DFT results

r²SCAN run on orthorhombic indium monosulfide (space group No. 58), (010)-plane biaxial strain: -3% finished: low-frequency dielectric constant = 14.9
r²SCAN run on orthorhombic RbO2Cl (space group No. 63), (001)-plane biaxial strain: +0.5% finished: low-frequency dielectric constant = 5.5
r²SCAN run on NiAs-type magnesium telluride (space group No. 194), biaxially strained by +3% in the (11-20) plane, cell otherwise fixed finished: low-frequency dielectric constant = 25.0; vs lab value: unstrained MgTe (β, wurtzite, P63mc): static permittivity 6.1
PBEsol run on tetragonal silver gallium iodide (AgGaI4) (space group No. 82), at p = 3 GPa finished: low-frequency dielectric constant = 7.4
PBEsol run on trigonal barium zinc hydride (Ba2ZnH6) (space group No. 164), biaxially strained by +2.4% in the (0001) plane, cell otherwise fixed finished: low-frequency dielectric constant = 17.0
r²SCAN run on enargite-type copper thiophosphate, (001)-plane biaxial strain: +0.8% finished: low-frequency dielectric constant = 10.0
PBEsol run on monoclinic barium bismuth niobium oxide (Ba2BiNbO6) (space group No. 12) (remark: doubtful: two programs disagree under PBEsol) finished: low-frequency dielectric constant = 142.2
PBEsol run on tetragonal magnesium sodium tin sulfide (MgNa2SnS4) (space group No. 82) (remark: doubtful: it relaxed to a cell whose proportions differ from the given one's by over 8%) finished: low-frequency dielectric constant = 7.9
r²SCAN run on triclinic AlZn2SbSO5 (space group No. 1), cell parameters taken from ScZn2SbSO5 (remark: doubtful) finished: low-frequency dielectric constant = 22.2
PBEsol run on monoclinic SnGe2SiO8 (space group No. 12) finished: low-frequency dielectric constant = 14.7
PBEsol run on tetragonal potassium cadmium indium selenide (KCd2InSe4) (space group No. 121) (remark: doubtful: it relaxed to a cell whose proportions differ from the given one's by over 8%) finished: low-frequency dielectric constant = 10.7
r2SCAN+D3(BJ)-ATM run on monoclinic CsKWO2F4 (space group No. 8) finished: low-frequency dielectric constant = 8.1
r²SCAN run on K2TlTaSe4 (space group I-42m), -3.6% biaxial strain in the (001) plane, other dimensions held finished: low-frequency dielectric constant = 12.4
r2SCAN+D3(BJ)-ATM run on orthorhombic zinc metagermanate (space group No. 38), under uniaxial strain of +1.6% in the [010] direction finished: low-frequency dielectric constant = 6.6
r2SCAN+D4 run on tetragonal mercury zinc sulfide (HgZn4S5) (space group No. 119) finished: low-frequency dielectric constant = 11.8
PBEsol run on triclinic MgGaAlSeS2Te (space group No. 1), (001)-plane biaxial strain: +0.8% finished: low-frequency dielectric constant = 9.4